First-principles data

## underdense amorphous InGaZnO₄ of density 4.75 g/cm³, O atom (of a hydroxyl; neighbours Ga at 1.85 Å (which has 4 O), In at 2.40 Å (5 O), In at 2.46 Å (5 O); H at 1.009 Å; 1.01 Å from the defect) at interstitial H (charge -1; as a hydroxyl; nearest metals Ga at 2.4 Å, Zn at 2.5 Å, In at 2.5 Å, Zn at 3.0 Å and In at 3.0 Å)
r²SCAN results
remark: not checked against measurements; a learned potential made the glass; it may ionize in a larger cell; metals trap two of the electrons, and in HSE06 such forms are almost never as stable as charge +1; without the cell's charged background, about 0.2 eV higher per unit of positive charge; with the core hole its sign may differ
O 1s binding energy shift without final-state effects, relative to the O average in the defect-free film: 0.83 eV
change in the atom's initial-state O 1s binding energy on introducing the defect: 0.68 eV

## reaction Ir(EtCp)(cod)* → Ir(cyclo[C(CHCH3)CHCHCHCH])(cod)* + H* on Ir(111) precovered with 3.7 NH per nm², 1.61 nm² cell, cod: 1,5-cyclooctadiene
harmonic transition-state theory on rev-vdW-DF2 results
remark: this method missed its lab check on clean surfaces' barriers; the search may have missed a lower arrangement of the layer; may be too fast, as any rise to the separated fragments isn't counted
log10(k_1/s⁻¹), forward step, T = 200 °C: 4.1
log10(k_1/s⁻¹), forward step, T = 300 °C: 5.7
log10(k_1/s⁻¹), forward step, T = 400 °C: 6.8

## wurtzite AlN co-doped with Mg (12.5% of cation sites) and Si (12.5% of cation sites), fully relaxed, single Al₃₆Mg₆Si₆N₄₈ SQS
HSE results
remark: the same calculation in r2SCAN+rVV10 missed its lab check
k_t²: 7.1 %

## first transition state in the aqueous oxidation of the Si-C bond of Si(OH)3-CH2SiH3 (a cluster model of SiC or SiCO) by peracetic acid, 3 further explicit waters, etchant at 1 mol/L, multistep oxidation; at this point: Si-O forms and H transfer
B3LYP-D4/C-PCM results
internuclear distance of the scissile Si–C bond to the leaving group: 1.857 angstrom
magnitude of the imaginary vibrational frequency: 110 1/cm
silicon–oxygen separation along the forming bond: 2.420 angstrom
∠(incoming group···central atom–leaving group): 79 °